Calculated properties

| Compound | Symmetry | System | Method | Remark | Result |
|---|---|---|---|---|---|
| tetragonal GdOH | P4/nmm, no. 129 | - | TASK | - | effective mass of electrons 0.40 mₑ |
| CoPd2Al3 | P4/mmm | - | r²SCAN | doubtful: the cells may be in different spin or electronic states, so their differences needn't come from the stated change | a 2.931 angstrom; cell parameter along the c axis 9.291 angstrom |
| rhombohedral RaNa₄P₂ | R-3m, no. 166 | -2% uniaxial strain along [1-100] | r²SCAN | without LO-TO splitting | highest-frequency Γ mode without LO–TO splitting 255 1/cm |
| rhombohedral SrNa₂GeCl₆ | R3, no. 146 | - | GGA-PBEsol | - | ΔHf -1.74 eV per atom |
| tetragonal In₄GaPd | P4/mmm, no. 123 | - | HSE | doubtful: it includes the strain energy of another functional's geometry | ΔHf -0.27 eV per atom |
| tetragonal Mn₂La₂O₃Te₂ | I4/mmm, no. 139 | on the lattice of La2Mn2O3Se2 | HSE | - | theoretical E_gap 1.87 eV |
| AlSe | Pnnm | - | PET-MAD-S 1.6 (machine-learned potential) | - | cell volume per atom 26.4 Å3/atom |
| trigonal Sb₂AlP₂As | P-3m1, no. 164 | - | SG4 | - | cell volume per atom 20.1 Å3/atom |
| rhombohedral Al₄Ag | R-3m, no. 166 | -2% uniaxial strain along [11-20] | HSEsol | - | theoretical E_gap 0.00 eV |
| monoclinic Au₂ThNa₂Se₄ | C2/m, no. 12 | - | r²SCAN | doubtful: the gap is so narrow that the bands may be inverted | harmonic mean of the directional hole effective masses 0.213 mₑ |
| rhombohedral InCdPSe | R3m, no. 160 | -3% uniaxial strain along [0001] | r²SCAN | - | cell volume per atom 26.8 Å3/atom |
| Sr2HfTe4 | Pbam | - | PET-OMat-S (machine-learned potential) | - | bulk modulus B 33 GPa |